[RPBE on rescaled r2SCAN geometries] C1 Ta2 [P-3m1], Cl interstitial defect (Cl_{i}), another low-lying site, Cl displaces C and occupies its site, adjacent to 6 Ta (host C off the lattice sites), 0.01 Å from the nearest ideal C site (remark: not checked against measurements; the lowest interstitial has a host atom off its site, which may take a high barrier to reach): relative energy (above r2SCAN's most stable site, which has Cl next to 6 Ta, host C displaced off the lattice sites; without zero-point energy) = -0.03 eV
[DFT-r2SCAN] Mo1 P1 [P-6m2], C interstitial defect (C_{i}), alternative low-energy site, C coordinated by 1 P and 3 Mo, 0.95 Å from the nearest ideal P position, with host P displaced off-lattice (remark: not checked against measurements): relative energy (above r2SCAN's most stable site, which has C next to 3 Mo and 6 P; without zero-point energy) = 0.02 eV
[RPBE on rescaled r2SCAN geometries] Mo1 Si2 [I4/mmm], F interstitial defect (F_{i}), a further low-energy site, F surrounded by 1 Si and 2 Mo, offset 1.07 Å from the closest undisplaced Si position (remark: not checked against measurements): relative energy (above r2SCAN's most stable site, which has F next to 1 Si and 1 Mo; without zero-point energy) = 0.08 eV
[DFT-r2SCAN] Mo3 Si1 [Pm-3n], S interstitial defect (S_{i}), a further low-energy site, S surrounded by 1 Si and 4 Mo, offset 1.33 Å from the closest undisplaced Si position (remark: not checked against measurements): relative energy (above r2SCAN's most stable site, which has S next to 1 Si and 4 Mo, host Si displaced off the lattice sites; without zero-point energy) = 0.06 eV
[PBEsol on rescaled r2SCAN geometries] VSi2 [P6222], interstitial O, another low site, O next to 2 Si and 2 V, 1.66 Å from the nearest ideal Si site (remark: not checked against measurements): relative energy (above r2SCAN's most stable site, which has O next to 2 Si and 2 V; without zero-point energy) = 0.01 eV
[r2SCAN+rVV10 on rescaled r2SCAN geometries] Si2 Zr1 [Cmcm], Ar interstitial defect (Ar_{i}), another low-energy configuration, substitutional Ar on the Si sublattice with the ejected Si left off-lattice, Ar with 2 Zr and 7 Si neighbors and 0.66 Å from the closest Si site of the perfect crystal (remark: not checked against measurements): relative energy (above r2SCAN's most stable site, which has Ar next to 2 Zr and 7 Si, host Si displaced off the lattice sites; without zero-point energy) = 0.03 eV
[RPBE on rescaled r2SCAN geometries] Cu [Fm-3m], Br interstitial defect (Br_{i}), another low-energy site, Br kicks out an Cu and takes its site, Br next to 9 Cu, host Cu displaced off lattice sites, 0.53 Å from the nearest ideal Cu site (remark: not checked against measurements; the small cell strains the interstitial, raising its energy): relative energy (above r2SCAN's most stable site, which has Br next to 6 Cu, host Cu displaced off the lattice sites; without zero-point energy) = 0.05 eV
[RPBE on rescaled r2SCAN geometries] Ir1 O2 [P4_2/mnm], Cl interstitial defect (Cl_{i}), another low-energy configuration, substitutional Cl on the O sublattice with the ejected O left off-lattice, Cl with 3 Ir and 4 O neighbors and 0.26 Å from the closest O site of the perfect crystal (remark: not checked against measurements): relative energy (above r2SCAN's most stable site, which has Cl next to 3 Ir and 2 O, host O displaced off the lattice sites; without zero-point energy) = -0.06 eV
[r2SCAN+rVV10 on rescaled r2SCAN geometries] N1 Ta1 [P-62m], He interstitial defect (He_{i}), a further low-energy site, He surrounded by 1 Ta and 3 N, offset 1.57 Å from the closest undisplaced Ta position (remark: not checked against measurements): relative energy (above r2SCAN's most stable site, which has He next to 4 Ta and 6 N; without zero-point energy) = 0.02 eV
[PBEsol on rescaled r2SCAN geometries] Al3 Ni2 [P-3m1], Cl interstitial defect (Cl_{i}), another low-lying site, Cl displaces Ni and occupies its site, adjacent to 4 Al (host Ni off the lattice sites), 0.69 Å from the nearest ideal Ni site (remark: not checked against measurements; the lowest interstitial has a host atom off its site, which may take a high barrier to reach): relative energy (above r2SCAN's most stable site, which has Cl next to 4 Al, host Ni displaced off the lattice sites; without zero-point energy) = 0.03 eV